otherwise clean Ge(001)-2×1, reaction Si2H5* → SiH(SiH3)* + H* (decomposition of an adsorbed fragment; the group's H moves to a surface Ge atom that is bonded to its site, and its Si atom bonds to a surface Ge atom that is bonded to its site) at neighbouring atoms of two dimers in one row (Ge-Si2H5 and Ge-H), 2.56 nm² cell; rev-vdW-DF2//r2SCAN+rVV10 (remark: not checked against measurements; a state with two lone dangling bonds may have a lower, spin-polarized form); reaction energy 0.17 eV
surface reaction Pt(CH3)2(CO)2(ads) + O(ads) → Pt(CH3)2(CO)(ads) + CO2(ads) on Pt(111); rev-vdW-DF2 (remark: this method puts whole depositions too far uphill); reaction energy (each species adsorbed separately) -0.40 eV
clean β-Si3N4(0001), reaction WF5* → WF4* + F* (further dissociation; following WF6 → WF5* + F*; the grafted W is bonded to three N of the surface), 1.50 nm² surface cell; HSE06-D3(BJ)//r2SCAN+rVV10 (remark: not checked against measurements; the starting surface has a lower form); reaction energy -2.08 eV; reaction energy (to the product, at the best site found) -2.23 eV
the reaction acac* → CH3CCHC(CH3)O* + O* on Al/Cu-terminated η2-CuAl(001) (axes b < c < a), acac: acetylacetonate; r2SCAN+rVV10//rev-vdW-DF2 (remark: not checked against measurements); reaction energy (each species adsorbed separately) -0.32 eV
the reaction NH3* → NH2* + H* on Mo(110) precovered with 2.3 acac per nm², 1.75 nm² cell, acac: acetylacetonate; optB88-vdW//rev-vdW-DF2 (remark: not checked against measurements; the layer rearranges into a lower form than its reference; the layer has a lower arrangement that the search missed); reaction energy (each species adsorbed separately) -0.46 eV
reaction Ta((CH3)3CN)(N(CH3)2)2(NH)* + H* → Ta((CH3)3CN)(N(CH3)2)(NH)* + HN(CH3)2* on N-terminated ε-TaN(10-11); RPBE//rev-vdW-DF2 (remark: this method puts whole depositions too far uphill); reaction energy (each species adsorbed separately) -0.69 eV
non-crystalline As2Se3, reaction As-Se + HF → As-F + H-Se of one molecule with one As-Se bond, single typical site: bond length 2.41 Å, As under attack with 3 Se neighbors, departing Se with 2 As neighbors and a bond angle of 94°; r2SCAN on r2SCAN+rVV10 geometries (remark: the same calculation in r2SCAN+rVV10 missed its lab check on reaction energies; a learned potential made the glass); reaction energy (from the free gas and the empty glass, negative if favourable) 0.58 eV
the reaction CHCCHCHCC* → CCCHCHCC* + H* on Rh(100); RPBE//rev-vdW-DF2 (remark: not checked against measurements); reaction energy (each species adsorbed separately) 0.17 eV
reaction Cu(P(CH3)3)(Cp)* → Cu(Cp)* + P(CH3)3* on Cu(111); r2SCAN+rVV10//rev-vdW-DF2 (remark: this method puts whole depositions too far uphill); reaction energy (each species adsorbed separately) -0.30 eV
the reaction CH3CH2I* → CH3CHI* + H* on Ru(0001) precovered with 2.0 CH2CHCHCH2 per nm², 1.02 nm² cell; RPBE//rev-vdW-DF2 (remark: not checked against measurements; an adsorbed state may be short-lived); reaction energy (each species adsorbed separately) 1.58 eV
reaction SiH3Cl* → SiH2Cl* + H* on Si-terminated MnP-type RhSi(011) (axes b < a < c) precovered with 12.6 Si per nm², surface cell area 1.58 nm²; rev-vdW-DF2 (remark: not checked against measurements; the search may have missed a lower arrangement of the layer); reaction energy (each species adsorbed separately) -0.75 eV
amorphous InGaZnO4, reaction Ga-O + HCl → Ga-Cl + H-O of one molecule with one Ga-O bond, at one 1.87 Å bond picked as typical, with the attacked Ga bonded to 5 O, and the leaving O to 1 Ga, 2 Zn and 1 In at angles of 103°, 106° and 131° to the bond; PBE0-D3(BJ) on r2SCAN+rVV10 geometries (remark: the same calculation in r2SCAN+rVV10 missed its lab check on reaction energies; a learned potential made the glass; other bonds change too; the search is unsure in glasses with a metal; the molecule falls apart with no barrier; the attacked bond doesn't fully break); reaction energy (from the free gas and the empty glass, negative if favourable) 1.60 eV
Si0.5Ge0.5(100)-(2×1):H (one H per dimer atom), etch step (*Ge)(*GeH)(*Si)SiH + H2O2(g) → (*GeH)(*Si)SiH(OH) + *Ge(OH) (H2O2 breaking the Si-Ge back bond), initial d(Si–H) = 1.49 Å, d(Si–Si) = 2.36 Å, d(Si–Ge) = 2.40 and 2.45 Å at the reacting Si, 2.40 Å bond cleaved, 1.22 nm² supercell; HSE06-D3(BJ)//r2SCAN+rVV10 (remark: not checked against measurements; one random arrangement of the alloy); reaction energy (from the separated reactants to the product) -3.57 eV
hydroxylated m-HfO2(-111) with 2.3 terminal and 2.3 bridging OH per nm², reaction O-H* + ZrI4 → O-ZrI3* + HI (first ligand exchange), 1.31 nm² supercell; rev-vdW-DF2//r2SCAN+rVV10 (remark: not checked against measurements); reaction energy (from the separated reactants to the separated products, at the best site found) -1.69 eV
reaction Zr(N(CH3)2)3(Cp)* → Zr(N(CH3)2)2(Cp)* + N(CH3)2* on Si-terminated ZrSi2(021) (axes c < a < b); r2SCAN+rVV10//rev-vdW-DF2 (remark: this method puts whole depositions too far uphill); reaction energy (each species adsorbed separately) -2.11 eV
fluorinated wurtzite ZnO(0001) at a bridging F density of 5.6 per square nanometre, etch step *ZnF + HCl(g) → *ZnF-Cl + H (on 1 F), where Cl is shared with Zn (HCl splitting its H-Cl bond), initial-state d(Zn–O) = 1.93, 1.93, 1.94 Å, d(Zn–F) = 2.07 Å, 1.08 nm² surface cell; HSE06-D3(BJ)//r2SCAN+rVV10 (remark: not checked against measurements; the polar slab has an unscreened field); reaction energy (from the separated reactants to the product) -1.20 eV
decomposition of CH3NH2* into CH3NH* and H* over the Mo/Si-terminated (110) facet of MoSi2 in its tetragonal phase; optB88-vdW//rev-vdW-DF2 (remark: not checked against measurements); reaction energy (each species adsorbed separately) 0.13 eV
dissociation of adsorbed SiI3 into SiI2* and I* on Ni-terminated δ-Ni2Si(100) (lattice parameters b < a < c) bearing 13.4 Si atoms per nm², surface cell area 1.05 nm²; optB88-vdW//rev-vdW-DF2 (remark: not checked against measurements; the surface itself rearranges); reaction energy (each species adsorbed separately) -0.44 eV
decomposition of AlH(CH3)2* to AlH(CH3)* + CH3* on Cp-covered Al/Ni-terminated NiAl(110) at 2.4 Cp/nm², surface cell area 1.64 nm²; rev-vdW-DF2 (remark: this method puts whole depositions too far uphill; the layer rearranges into a higher form than its reference, and a lower one may exist; the search may have missed a lower arrangement of the layer); reaction energy (each species adsorbed separately) 0.35 eV
reaction of adsorbed RuF with adsorbed H to give adsorbed Ru and adsorbed HF on Al/Ru-terminated RuAl(110); r2SCAN+rVV10//rev-vdW-DF2 (remark: this method puts whole depositions too far uphill; the slab's lower magnetic state isn't used); reaction energy (each species adsorbed separately) 1.62 eV
amorphous ZrSiO4, reaction Zr-O + NH3 → Zr-NH2 + H-O of one molecule with one Zr-O bond, at one 1.99 Å bond picked as typical, with the attacked Zr bonded to 6 O, and the leaving O to 3 Zr at angles of 107° and 119° to the bond; r2SCAN+rVV10 (remark: this method missed its lab check on reaction energies; a learned potential made the glass; other bonds change too; the search is unsure in glasses with a metal; the attacked bond doesn't fully break); reaction energy (from the free gas and the empty glass, negative if favourable) 1.01 eV
Si2H6(ads) → SiH3SiH2(ads) + H(ads) on iPr-amd-precovered (1.3 nm⁻²) Ni/Si-terminated NiSi(111), 1.54 nm² cell, iPr-amd: N,N'-diisopropylacetamidinate; optB88-vdW//rev-vdW-DF2 (remark: not checked against measurements; an adsorbed state may be short-lived); reaction energy (each species adsorbed separately) -1.26 eV
*CH2CH → *C2H2 + *H on Ni2Al3(10-11) (Al-terminated); rev-vdW-DF2 (remark: not checked against measurements); reaction energy (each species adsorbed separately) -0.34 eV
Re(0001) with 3.8 Br per nm² on its terrace, etch step *ReBr3 + *Br → ReBr4(g) (the Re is an adatom, and takes Br from the terrace), 1.05 nm² cell; RPBE//r2SCAN+rVV10 (remark: not checked against measurements; other bonds change too; the open-shell product is less sure); reaction energy (to the separated products) 3.36 eV; desorption energy of the gaseous product 3.09 eV